According to r²SCAN shifted to the HSE06 gap, Li$_2$Ti$_6$O$_{13}$ (space group C2/m, No. 12) has a photon energy at which the direct absorption coefficient reaches 1 μm⁻¹ of 4.63 eV, a calculated absorption onset energy minus bandgap of 0.01 eV, a photon energy at which the direct absorption coefficient reaches 10 μm⁻¹ of 4.76 eV, a 589 nm absorption coefficient due to k-conserving transitions of 0.00 per μm and an ideal PCE at 0.5 μm absorber thickness (direct transitions only) of 0.0 %.
At the r²SCAN shifted to the HSE06 gap level, Sc$_2$PaIO$_8$ (space group Cmmm, No. 65) shows a photon energy at which the direct absorption coefficient reaches 1 μm⁻¹ of 3.96 eV, a calculated absorption onset energy minus bandgap of 0.93 eV, a photon energy at which the direct absorption coefficient reaches 10 μm⁻¹ of 4.04 eV, a 589 nm absorption coefficient due to k-conserving transitions of 0.00 per μm and an ideal PCE at 0.5 μm absorber thickness (direct transitions only) of 0.2 %.
According to r²SCAN shifted to the HSE06 gap, LiBaNpO$_5$ (space group C2/c, No. 15) has a photon energy at which the direct absorption coefficient reaches 1 μm⁻¹ of 3.41 eV, a calculated absorption onset energy minus bandgap of 0.37 eV, a photon energy at which the direct absorption coefficient reaches 10 μm⁻¹ of 4.09 eV, a 589 nm absorption coefficient due to k-conserving transitions of 0.00 per μm and an ideal PCE at 0.5 μm absorber thickness (direct transitions only) of 1.4 %.
According to r²SCAN+U+rVV10 shifted to the HSE06 gap, Na$_5$CrBr$_8$ (space group Cmmm, No. 65) has a photon energy at which the direct absorption coefficient reaches 1 μm⁻¹ of 3.45 eV, a calculated absorption onset energy minus bandgap of 0.13 eV, a photon energy at which the direct absorption coefficient reaches 10 μm⁻¹ of 3.54 eV, a 589 nm absorption coefficient due to k-conserving transitions of 0.00 per μm and an ideal PCE at 0.5 μm absorber thickness (direct transitions only) of 1.5 %.